Within HSE, platinum at the zirconium position in tetragonal zirconium(IV) oxide (remark: spin-orbit coupling matters here, and is left out; less sure for a partly filled d or f shell; a charge may not be stable; the host's gap may be too narrow) is found to have an ε(+5/+4) − Ev of 0.67 eV, an Ec − ε(+5/+4) of 5.07 eV, an ε(+4/+3) − Ev of 0.71 eV and an Ec − ε(+4/+3) of 5.03 eV.

Li2MgIn (space group #225) (crystal structure from r2SCAN) was studied in HSE06 + Boltzmann transport with a constant mean free path (remark: the same calculation in r2SCAN missed its lab check), where its Hall carrier density at 295 K from the absolute value of the average Hall coefficient equals 5.48 ×10²² cm⁻³ and its carrier Hall mobility normalised to a mean free path of 1 nm at 295 K equals 0.983 cm² V⁻¹ s⁻¹.

AlMe2Cl adsorbed on α-cristobalite SiO2(101) with 4.9 Cl per nm² (molecular adsorption, coverage 0.61 nm⁻²) was studied in rev-vdW-DF2//r²SCAN+rVV10 (remark: not checked against measurements; counts from the monomer, though the vapour can be largely dimers; at best metastable, as a reacted form is lower in r2SCAN+rVV10), where its adsorption energy, defined as E(adsorbate/surface) − E(surface) − E(free adsorbate) equals -0.40 eV.

Within rev-vdW-DF2 with HSE06 band edges, zinc at the indium position in cubic indium monophosphide (space group #216) (atoms exchanged with reservoirs of the pure elements) (remark: not checked against measurements) is found to have a defect formation energy E^f for a mid-gap Fermi level of 0.12 eV and a stable charge state q at midgap EF of -1 e.